First-principles data

Pollmann-Büttner model on r²SCAN+rVV10, with the ions' screening predicts that ZrSeS in P3m1, trigonal has a binding energy of the direct exciton with the ions' screening of 0.0142 eV and a radius of the direct exciton with the ions' screening of 19.8 Å.